Calculated properties

Crystal  Symmetry  Method  Calculated energy gap [eV]
Mn2FePtNi4  P-1  HSE06  0.0